According to DFT (r2SCAN), Ga2 Ta2 Zr1 (P4/mbm) has a volume of 17.4 Å³ per atom.